Relaxed structures from a DFT study of a Si dangling bond (backed by two Si and one O) near the interface of Al2O3 on Si(001)

They can include metastable forms and reference structures, such as a clean host or a free molecule. Learned potentials proposed many of the starting structures, and made any amorphous part.

A reaction's end (Al54FH4O93Si104, net moment 1 μB), relaxed in r2SCAN:
256
Lattice="10.8885 0 0 0 10.8885 0 0.0498 0.3116 31.9149" pbc="T T T"
O 1.334 4.312 0.125
O 3.991 7.06 0.134
Si 8.339 2.595 0.54
Si 5.092 5.908 0.526
Si 0.129 5.364 0.568
Si 7.718 8.75 0.634
Si 5.995 10.41 0.624
Si 10.677 0.473 0.669
Si 2.46 3.217 0.65
Si 2.99 8.209 0.738
Si 6.852 1.364 1.868
Si 9.492 4.184 1.898
Si 4.071 4.311 1.93
Si 1.328 6.968 1.854
Si 6.761 6.979 1.853
Si 9.474 9.719 1.867
Si 1.394 1.576 1.959
Si 4.248 9.653 2.031
Si 2.799 0.177 3.237
Si 5.466 2.845 3.155
Si 8.154 5.607 3.189
Si 10.88 8.34 3.195
Si 10.852 2.871 3.325
Si 2.683 5.636 3.296
Si 8.186 0.136 3.357
Si 5.513 8.27 3.397
Si 4.122 1.541 4.609
Si 1.354 4.248 4.645
Si 6.806 4.226 4.555
Si 9.524 6.97 4.578
Si 1.381 9.695 4.563
Si 9.532 1.515 4.692
Si 4.066 6.95 4.675
Si 6.855 9.65 4.72
Si 0.04 0.144 5.978
Si 5.463 0.167 5.999
Si 2.739 2.881 5.976
Si 8.155 2.901 5.986
Si 5.453 5.568 5.965
Si 10.887 5.622 5.976
Si 2.716 8.344 5.981
Si 8.217 8.293 6.032
Si 1.387 1.508 7.346
Si 4.101 4.231 7.338
Si 9.534 4.253 7.342
Si 6.818 6.927 7.347
Si 1.372 6.975 7.348
Si 4.086 9.687 7.348
Si 6.822 1.529 7.366
Si 9.583 9.678 7.354
Si 2.734 0.146 8.718
Si 8.212 0.156 8.7
Si 5.453 2.892 8.71
Si 10.898 2.873 8.694
Si 2.752 5.601 8.691
Si 8.187 5.596 8.72
Si 0.035 8.334 8.722
Si 5.459 8.313 8.695
Si 4.101 1.515 10.047
Si 1.381 4.239 10.04
Si 6.847 9.673 10.047
Si 9.553 1.512 10.097
Si 6.831 4.233 10.078
Si 4.116 6.945 10.077
Si 9.548 6.987 10.059
Si 1.378 9.68 10.104
Si 5.505 0.183 11.375
Si 2.727 2.855 11.393
Si 0.026 5.622 11.382
Si 2.746 8.298 11.432
Si 8.195 8.327 11.447
Si 10.903 0.146 11.485
Si 8.162 2.862 11.451
Si 5.52 5.617 11.451
Si 4.149 4.179 12.702
Si 9.526 4.295 12.721
Si 4.17 9.69 12.684
Si 1.392 1.524 12.819
Si 6.818 1.485 12.849
Si 1.367 6.937 12.794
Si 6.891 6.97 12.865
Si 9.508 9.684 12.862
Si 2.812 5.523 14.017
Si 10.834 2.947 14.068
Si 5.518 8.428 14.114
Si 2.844 10.995 14.072
Si 5.439 2.865 14.178
Si 8.261 5.575 14.242
Si 10.868 8.281 14.181
Si 8.14 0.15 14.289
Si 4.141 6.975 15.268
Si 1.436 4.194 15.376
Si 1.427 9.68 15.385
Si 9.493 1.661 15.53
Si 4.096 1.472 15.571
Si 6.816 4.197 15.551
Si 9.591 6.942 15.698
Si 6.758 9.684 15.733
Si 0.451 0.611 16.434
Si 2.158 2.286 16.583
Si 2.67 8.144 16.628
Si 5.676 5.908 16.657
Si 0.517 5.81 16.771
Si 7.969 8.099 17.04
Si 5.592 0.436 17.112
Si 7.956 2.733 17.053
O 1.57 7.024 17.178
O 6.848 6.901 17.302
O 6.969 1.387 17.523
H 4.875 5.372 17.774
O 3.611 8.723 17.794
H 0.134 0.322 17.86
O 2.22 2.361 18.245
O 0.439 5.038 18.213
O 8.526 8.757 18.401
O 8.305 3.356 18.478
O 5.197 0.381 18.749
Al 1.634 0.861 19.294
Al 1.084 3.637 19.255
O 1.532 10.036 19.269
Al 7.041 0.892 19.421
Al 3.766 8.276 19.454
O 8.804 0.62 19.61
O 2.528 4.684 19.586
O 5.469 7.634 19.587
O 0.362 2.062 19.68
O 5.444 4.714 19.824
Al 1.194 6.058 19.754
O 7.955 5.625 19.859
Al 8.675 9.642 19.937
Al 6.291 6.171 20.022
O 2.284 7.482 20.005
O 10.725 7.219 20.09
Al 7.664 3.788 20.154
O 6.61 2.308 20.32
O 6.934 10.169 20.323
Al 4.449 0.21 20.435
Al 0.894 8.792 20.352
O 2.903 1.05 20.528
Al 9.858 1.608 20.636
Al 3.93 4.44 20.573
O 0.311 4.69 20.584
Al 9.161 6.635 20.705
O 4.31 9.4 20.712
O 10.208 9.645 20.799
Al 6.055 8.711 20.979
O 8.123 8.116 21.086
O 9.104 3.141 21.171
O 4.16 3.04 21.614
O 6.137 6.643 21.774
O 5.262 0.74 21.926
O 10.664 0.946 22.043
O 3.441 5.501 22.011
Al 2.834 1.927 22.068
Al 5.878 2.515 22.064
O 6.963 4.072 22.05
O 1.421 9.232 22.107
Al 10.485 4.44 22.159
O 9.124 5.694 22.234
O 1.555 3.14 22.39
Al 10.685 10.052 22.511
Al 4.688 6.479 22.747
O 6.258 9.149 22.74
O 7.399 1.684 22.913
Al 8.255 8.456 22.884
Al 6.712 10.942 22.9
Al 8.363 3.131 22.976
Al 2.21 4.661 23
O 0.758 5.624 23.063
Al 7.261 5.587 23.096
O 10.044 8.319 23.174
O 8.399 10.231 23.233
O 4.021 7.976 23.257
O 2.216 0.917 23.353
Al 2.474 8.794 23.406
Al 0.463 1.803 23.542
O 10.107 3.171 23.463
O 5.313 2.758 23.941
O 7.699 7.159 23.949
O 5.525 5.584 23.981
Al 0.062 7.013 23.954
O 10.788 10.845 24.241
O 7.991 4.363 24.308
Al 5.029 9.195 24.264
O 3.01 4.16 24.466
O 5.792 10.843 24.499
O 1.51 7.869 24.575
Al 4.78 4.225 24.706
O 3.267 9.787 24.706
Al 9.178 10.496 24.823
Al 2.229 0.463 25.11
Al 5.146 1.45 25.072
O 1.101 2.054 25.338
O 10.305 6.172 25.363
Al 8.915 5.08 25.587
Al 7.45 7.696 25.636
O 5.757 8.301 25.63
O 3.525 1.605 25.705
O 8.621 9.048 25.675
Al 2.385 3.145 25.913
O 8.585 0.601 26.177
Al 2.04 8.456 26.204
O 7.768 6.118 26.436
O 1.513 10.237 26.442
O 5.963 2.062 26.52
O 4.533 4.357 26.482
O 1.882 4.875 26.65
O 3.515 7.444 26.734
O 9.907 4.253 26.818
Al 0.306 5.765 26.94
Al 3.443 5.714 27.068
Al 7.412 1.398 27.171
O 0.848 7.534 27.186
Al 8.311 9.776 27.331
Al 5.23 8.097 27.387
Al 4.771 2.851 27.662
O 7.303 8.321 27.652
O 2.848 2.877 27.825
Al 0.507 10.933 27.753
O 10.014 9.776 27.92
Al 9.704 3.024 28.014
O 7.996 2.677 28.173
O 5.707 6.551 28.241
Al 7.658 6.62 28.159
O 7.137 10.905 28.232
O 10.644 1.571 28.343
O 4.745 9.377 28.404
O 9.469 6.939 28.53
Al 10.689 8.181 28.473
O 4.575 1.322 28.674
O 0.526 5.271 28.709
Al 1.943 4.231 28.801
O 3.353 5.338 28.845
O 5.629 3.792 28.952
Al 5.523 10.748 29.001
O 1.854 11.026 28.951
Al 2.867 1.579 29.249
O 7.983 5.263 29.29
Al 5.038 5.418 29.403
Al 7.316 3.668 29.521
Al 9.831 5.458 29.632
O 9.886 3.558 29.709
O 1.635 2.834 29.918
O 0.59 8.66 29.875
Al 10.892 2.14 30.17
Al 1.441 10.017 30.373
F 3.356 1.2 30.902
O 5.54 10.983 30.891
O 0.396 0.487 31.03
H 4.637 0.581 30.962
O 5.563 5.601 31.02
O 7.5 3.157 31.148
H 8.133 8.72 31.141
O 10.216 6.097 31.197
O 2.587 9.56 31.532
O 9.759 2.016 31.901

A reaction's end (Al54FH4O93Si104, net moment 1 μB), relaxed in r2SCAN:
256
Lattice="10.8885 0 0 0 10.8885 0 0.0498 0.3116 31.9149" pbc="T T T"
O 1.479 4.266 0.074
O 4.026 7.101 0.123
Si 8.359 2.596 0.53
Si 0.237 5.309 0.532
Si 5.105 5.93 0.534
Si 6.043 10.294 0.453
Si 7.793 8.681 0.621
Si 10.685 0.446 0.667
Si 2.584 3.229 0.73
Si 3.038 8.268 0.725
H 5.574 1.747 0.755
Si 6.738 1.403 1.733
Si 1.372 6.983 1.815
Si 1.438 1.547 1.931
Si 9.566 4.167 1.874
Si 6.812 6.954 1.855
Si 9.481 9.711 1.88
Si 4.129 4.364 2.02
Si 4.333 9.68 2.002
Si 2.862 0.178 3.224
Si 5.53 2.889 3.238
Si 8.215 5.584 3.182
Si 0.03 8.342 3.184
Si 8.157 0.147 3.318
Si 0.015 2.857 3.31
Si 2.696 5.678 3.318
Si 5.548 8.264 3.377
Si 1.429 9.698 4.548
Si 4.15 1.56 4.621
Si 6.875 4.249 4.603
Si 1.376 4.255 4.644
Si 9.558 6.975 4.567
Si 9.543 1.506 4.655
Si 4.103 6.97 4.681
Si 6.87 9.656 4.708
Si 0.064 0.144 5.951
Si 5.485 0.172 5.999
Si 2.76 2.892 5.98
Si 8.208 2.897 5.998
Si 0.02 5.626 5.976
Si 5.49 5.589 5.977
Si 8.244 8.302 6.016
Si 2.75 8.356 5.985
Si 1.4 1.514 7.336
Si 4.131 4.24 7.335
Si 1.401 6.979 7.342
Si 9.611 9.683 7.339
Si 6.853 1.529 7.361
Si 9.567 4.258 7.353
Si 6.846 6.949 7.352
Si 4.112 9.698 7.354
Si 2.75 0.156 8.712
Si 8.239 0.155 8.695
Si 0.036 2.876 8.7
Si 5.48 2.894 8.704
Si 2.778 5.606 8.688
Si 8.208 5.602 8.719
Si 0.057 8.337 8.713
Si 5.484 8.325 8.701
Si 4.12 1.522 10.041
Si 1.407 4.244 10.04
Si 6.87 9.682 10.049
Si 9.572 1.517 10.095
Si 6.849 4.239 10.074
Si 4.136 6.952 10.075
Si 9.569 6.994 10.056
Si 1.395 9.687 10.098
Si 5.522 0.19 11.372
Si 2.747 2.859 11.393
Si 8.177 2.866 11.448
Si 0.044 5.625 11.377
Si 5.536 5.62 11.448
Si 2.761 8.304 11.428
Si 8.213 8.33 11.445
Si 0.029 0.148 11.481
Si 4.163 4.185 12.701
Si 9.54 4.3 12.716
Si 4.184 9.696 12.68
Si 1.405 1.528 12.815
Si 6.83 1.492 12.846
Si 1.381 6.942 12.79
Si 6.905 6.973 12.861
Si 9.522 9.689 12.86
Si 2.821 5.526 14.015
Si 10.843 2.949 14.065
Si 5.528 8.429 14.109
Si 2.854 10.998 14.067
Si 5.448 2.869 14.176
Si 8.272 5.578 14.238
Si 10.876 8.282 14.177
Si 8.149 0.153 14.285
Si 4.147 6.98 15.266
Si 1.443 4.198 15.372
Si 1.434 9.682 15.378
Si 9.497 1.666 15.529
Si 6.824 4.201 15.546
Si 4.099 1.477 15.566
Si 9.596 6.948 15.695
Si 6.764 9.687 15.726
Si 0.458 0.613 16.424
Si 2.16 2.29 16.579
Si 2.671 8.145 16.624
Si 5.681 5.91 16.652
Si 0.518 5.811 16.766
Si 7.969 8.103 17.037
Si 5.588 0.434 17.103
Si 7.951 2.734 17.051
O 1.572 7.024 17.172
O 6.847 6.907 17.3
O 6.962 1.388 17.517
H 4.882 5.37 17.769
O 3.601 8.728 17.797
H 0.141 0.323 17.851
O 2.205 2.36 18.243
O 0.433 5.04 18.21
O 8.518 8.758 18.403
O 8.285 3.355 18.48
O 5.188 0.379 18.74
Al 1.619 0.857 19.289
Al 1.074 3.632 19.251
O 1.512 10.032 19.274
Al 7.025 0.892 19.414
Al 3.744 8.274 19.455
O 8.786 0.618 19.604
O 2.518 4.678 19.583
O 5.446 7.628 19.591
O 0.348 2.058 19.681
O 5.44 4.701 19.824
Al 1.176 6.054 19.751
O 7.934 5.625 19.858
Al 8.653 9.645 19.937
Al 6.271 6.168 20.023
O 2.262 7.48 20.002
Al 7.629 3.788 20.149
O 10.704 7.212 20.09
O 6.585 2.299 20.321
O 6.911 10.171 20.322
Al 4.44 0.207 20.427
Al 0.87 8.787 20.351
O 2.896 1.051 20.516
Al 9.836 1.611 20.629
Al 3.921 4.432 20.569
O 0.301 4.683 20.581
Al 9.133 6.642 20.701
O 4.292 9.399 20.71
O 10.184 9.637 20.8
Al 6.036 8.711 20.977
O 8.093 8.117 21.087
O 9.078 3.144 21.162
O 4.145 3.04 21.625
O 6.116 6.631 21.777
O 5.233 0.734 21.932
O 10.622 0.939 22.044
O 3.42 5.501 21.997
Al 2.826 1.912 22.064
Al 5.859 2.504 22.069
O 6.938 4.064 22.053
Al 10.447 4.444 22.145
O 1.394 9.219 22.106
O 9.097 5.699 22.23
O 1.536 3.118 22.379
Al 10.658 10.042 22.513
Al 4.664 6.472 22.747
O 6.234 9.142 22.743
O 7.378 1.675 22.908
Al 8.221 8.452 22.89
Al 6.682 10.936 22.913
Al 8.337 3.124 22.972
Al 2.187 4.65 22.972
O 0.733 5.611 23.055
Al 7.234 5.582 23.096
O 10.011 8.31 23.173
O 2.189 0.896 23.336
O 3.995 7.97 23.257
O 8.369 10.225 23.251
O 10.082 3.178 23.446
Al 2.441 8.775 23.405
Al 0.441 1.818 23.51
Al 10.918 6.998 23.943
O 5.301 2.733 23.966
O 5.499 5.574 23.98
O 7.671 7.153 23.955
O 10.773 10.819 24.244
O 7.962 4.354 24.306
Al 4.995 9.181 24.275
O 3.004 4.134 24.424
O 5.747 10.831 24.504
O 1.478 7.847 24.569
Al 4.765 4.21 24.706
O 3.216 9.761 24.724
Al 9.156 10.488 24.836
Al 2.154 0.447 25.09
Al 5.082 1.425 25.089
O 1.05 2.064 25.298
O 10.264 6.167 25.353
Al 8.883 5.07 25.587
Al 7.415 7.684 25.643
O 5.725 8.286 25.636
O 3.454 1.58 25.701
O 8.572 9.051 25.698
Al 2.331 3.163 25.855
O 8.575 0.619 26.175
Al 2.019 8.445 26.192
O 7.732 6.102 26.441
O 1.453 10.225 26.44
O 4.502 4.342 26.483
O 5.88 2.015 26.563
O 1.86 4.907 26.552
O 3.483 7.432 26.744
O 9.889 4.23 26.799
Al 0.295 5.749 26.907
Al 3.402 5.702 27.061
Al 7.367 1.375 27.162
O 0.818 7.523 27.175
Al 5.191 8.107 27.401
Al 8.246 9.756 27.361
Al 4.735 2.863 27.683
O 7.261 8.296 27.672
Al 0.429 10.868 27.745
O 2.756 2.894 27.75
Al 9.683 2.982 27.974
O 9.955 9.727 27.957
O 7.969 2.664 28.147
Al 7.624 6.599 28.166
O 7.068 10.892 28.204
O 10.607 1.516 28.326
O 5.662 6.548 28.261
O 4.678 9.434 28.338
O 9.448 6.898 28.527
Al 10.662 8.135 28.477
O 0.523 5.237 28.676
O 4.449 1.353 28.788
O 3.323 5.288 28.844
O 5.613 3.787 28.946
Al 1.911 4.199 28.867
O 1.812 10.958 28.943
Al 2.721 1.561 28.99
Al 5.463 10.744 29.092
O 7.966 5.241 29.287
Al 5.008 5.404 29.417
Al 7.298 3.649 29.502
Al 9.82 5.415 29.608
O 9.898 3.521 29.662
O 1.609 2.704 29.882
O 0.591 8.579 29.879
Al 10.831 2.076 30.163
Al 1.409 9.949 30.375
O 5.735 10.814 30.814
O 0.376 0.426 31.02
O 5.527 5.575 31.036
O 7.564 3.183 31.12
O 10.309 6.008 31.161
H 8.294 8.589 31.171
F 3.549 2.945 31.444
O 2.62 9.637 31.517
O 9.781 1.996 31.878

A reaction's end (Al54FH4O93Si104, net moment 1 μB), relaxed in HSE06:
256
Lattice="10.8885 0 0 0 10.8885 0 0.0498 0.3116 31.9149" pbc="T T T"
O 1.283 4.234 0.13
O 3.967 7.07 0.127
Si 5.061 5.917 0.531
Si 5.979 10.386 0.508
Si 8.325 2.561 0.566
Si 0.119 5.332 0.573
Si 10.643 0.45 0.69
Si 2.414 3.171 0.712
Si 2.989 8.233 0.743
Si 7.697 8.728 0.689
Si 1.326 6.957 1.841
Si 6.825 1.302 1.861
Si 9.47 4.172 1.905
Si 4.046 4.299 1.928
Si 6.734 6.962 1.882
Si 9.456 9.69 1.898
Si 1.349 1.538 2.009
Si 4.265 9.668 2.009
Si 5.458 2.823 3.141
Si 2.793 0.146 3.245
Si 8.125 5.583 3.204
Si 10.88 8.317 3.2
Si 10.819 2.861 3.347
Si 2.675 5.632 3.297
Si 8.18 0.13 3.366
Si 5.488 8.271 3.4
Si 4.11 1.532 4.603
Si 1.34 4.243 4.643
Si 6.784 4.198 4.562
Si 9.509 6.953 4.576
Si 1.376 9.671 4.572
Si 9.51 1.502 4.713
Si 4.052 6.946 4.68
Si 6.842 9.641 4.72
Si 0.033 0.129 5.978
Si 5.45 0.159 5.996
Si 2.727 2.872 5.969
Si 8.134 2.887 6
Si 5.44 5.557 5.961
Si 10.872 5.611 5.977
Si 2.705 8.329 5.993
Si 8.205 8.282 6.027
Si 1.379 1.497 7.341
Si 4.088 4.221 7.334
Si 9.521 4.242 7.342
Si 6.807 6.916 7.341
Si 4.078 9.678 7.347
Si 6.804 1.514 7.372
Si 1.358 6.961 7.352
Si 9.572 9.666 7.35
Si 2.726 0.138 8.713
Si 8.203 0.144 8.696
Si 5.438 2.883 8.708
Si 10.889 2.862 8.688
Si 2.742 5.59 8.688
Si 8.177 5.588 8.717
Si 0.023 8.325 8.719
Si 5.452 8.304 8.689
Si 4.09 1.506 10.044
Si 1.373 4.227 10.034
Si 6.84 9.662 10.041
Si 9.545 1.502 10.089
Si 6.82 4.225 10.07
Si 4.108 6.937 10.069
Si 9.538 6.978 10.055
Si 1.37 9.673 10.097
Si 5.5 0.175 11.365
Si 2.717 2.846 11.389
Si 8.154 2.855 11.438
Si 0.021 5.613 11.37
Si 5.513 5.611 11.441
Si 2.74 8.292 11.422
Si 8.188 8.318 11.44
Si 10.897 0.139 11.476
Si 4.141 4.174 12.69
Si 9.52 4.288 12.705
Si 4.166 9.683 12.672
Si 1.385 1.516 12.814
Si 6.812 1.481 12.835
Si 1.362 6.93 12.782
Si 6.884 6.962 12.855
Si 9.503 9.678 12.85
Si 2.806 5.518 14.004
Si 10.825 2.941 14.055
Si 5.513 8.421 14.101
Si 2.844 10.99 14.06
Si 5.434 2.864 14.161
Si 8.261 5.57 14.225
Si 10.864 8.274 14.165
Si 8.137 0.146 14.27
Si 4.141 6.964 15.258
Si 1.426 4.189 15.357
Si 1.43 9.668 15.363
Si 9.488 1.654 15.514
Si 6.819 4.193 15.529
Si 4.094 1.471 15.553
Si 9.589 6.937 15.683
Si 6.76 9.681 15.71
Si 0.457 0.605 16.4
Si 2.15 2.283 16.556
Si 5.687 5.904 16.642
Si 2.667 8.131 16.612
Si 0.513 5.803 16.759
Si 7.95 2.728 17.033
Si 7.969 8.102 17.021
Si 5.598 0.434 17.086
O 1.561 7.018 17.15
O 6.845 6.911 17.279
O 6.971 1.38 17.5
H 0.15 0.322 17.83
H 4.907 5.358 17.768
O 3.592 8.704 17.792
O 2.186 2.356 18.219
O 0.446 5.039 18.208
O 8.518 8.757 18.385
O 8.284 3.347 18.462
O 5.205 0.379 18.722
Al 1.081 3.626 19.245
Al 1.624 0.856 19.281
O 1.504 10.036 19.282
Al 7.039 0.89 19.399
Al 3.742 8.267 19.45
O 8.797 0.608 19.601
O 2.518 4.669 19.596
O 5.44 7.611 19.615
O 0.359 2.053 19.685
Al 1.176 6.046 19.747
O 5.431 4.702 19.828
O 7.934 5.612 19.857
Al 8.659 9.634 19.924
Al 6.274 6.155 20.044
O 2.258 7.475 19.997
Al 7.646 3.775 20.136
O 10.705 7.202 20.089
O 6.596 2.296 20.309
Al 0.871 8.78 20.349
O 6.922 10.167 20.306
Al 4.459 0.215 20.404
O 2.914 1.058 20.495
Al 9.847 1.599 20.625
Al 3.921 4.427 20.579
O 0.303 4.674 20.578
Al 9.136 6.631 20.696
O 4.299 9.409 20.685
O 10.183 9.623 20.802
Al 6.037 8.724 20.962
O 8.095 8.107 21.077
O 9.083 3.13 21.151
O 4.156 3.033 21.628
O 6.135 6.606 21.793
O 5.247 0.732 21.915
O 10.634 0.927 22.038
O 3.432 5.492 22.013
Al 2.841 1.899 22.055
Al 5.874 2.499 22.058
O 6.952 4.053 22.052
Al 10.457 4.443 22.142
O 1.396 9.202 22.107
O 9.106 5.691 22.223
O 1.561 3.108 22.389
Al 10.667 10.033 22.51
O 6.237 9.139 22.727
Al 4.681 6.464 22.755
O 7.385 1.67 22.903
Al 8.232 8.442 22.878
Al 6.689 10.931 22.9
Al 8.349 3.119 22.957
Al 2.196 4.641 22.982
O 0.742 5.603 23.055
Al 7.248 5.573 23.093
O 10.02 8.302 23.178
O 8.372 10.214 23.244
O 2.201 0.879 23.322
O 4.007 7.965 23.253
O 10.096 3.165 23.426
Al 2.451 8.767 23.402
Al 0.459 1.806 23.498
Al 0.045 6.994 23.945
O 7.682 7.148 23.948
O 5.312 2.733 23.963
O 5.513 5.567 23.989
O 10.779 10.816 24.237
O 7.994 4.353 24.299
Al 5.007 9.176 24.267
O 3.007 4.154 24.45
O 5.751 10.827 24.487
O 1.494 7.841 24.57
Al 4.775 4.203 24.704
O 3.224 9.747 24.722
Al 9.166 10.473 24.824
Al 2.173 0.441 25.079
Al 5.107 1.423 25.082
O 1.077 2.055 25.287
O 10.3 6.157 25.361
Al 8.912 5.069 25.582
Al 7.433 7.682 25.635
O 5.745 8.292 25.633
O 3.477 1.571 25.678
O 8.594 9.038 25.687
Al 2.364 3.139 25.856
O 8.573 0.589 26.173
Al 2.047 8.446 26.188
O 7.761 6.102 26.43
O 1.485 10.23 26.449
O 4.531 4.336 26.48
O 5.909 2.01 26.558
O 1.883 4.879 26.631
O 3.51 7.429 26.741
O 9.91 4.237 26.811
Al 0.306 5.757 26.934
Al 3.448 5.701 27.061
Al 7.388 1.364 27.168
O 0.85 7.525 27.182
Al 8.267 9.765 27.34
Al 5.225 8.112 27.401
O 2.804 2.867 27.733
Al 4.779 2.863 27.686
O 7.291 8.296 27.659
Al 0.466 10.876 27.757
O 9.978 9.747 27.928
Al 9.725 2.991 27.99
O 8.017 2.648 28.144
Al 7.656 6.601 28.15
O 5.7 6.547 28.245
O 7.096 10.89 28.215
O 10.679 1.548 28.335
O 4.723 9.43 28.349
O 9.485 6.893 28.497
Al 10.675 8.156 28.457
O 0.538 5.227 28.703
O 4.492 1.354 28.789
Al 1.954 4.208 28.791
O 3.376 5.277 28.834
O 5.681 3.794 28.933
Al 2.768 1.56 28.989
O 1.838 10.973 28.967
Al 5.498 10.736 29.12
O 8.005 5.248 29.285
Al 5.057 5.407 29.409
Al 7.37 3.65 29.486
Al 9.846 5.437 29.622
O 9.896 3.517 29.696
O 1.702 2.742 29.892
O 0.565 8.634 29.864
Al 10.904 2.109 30.182
Al 1.399 9.976 30.398
O 5.75 10.817 30.838
O 0.393 0.476 31.046
O 5.552 5.614 31.027
O 7.467 3.141 31.146
O 10.228 6.059 31.185
H 8.178 8.65 31.229
H 5.944 2.837 31.434
O 2.576 9.611 31.547
F 5.025 2.629 31.604
O 9.736 1.992 31.893
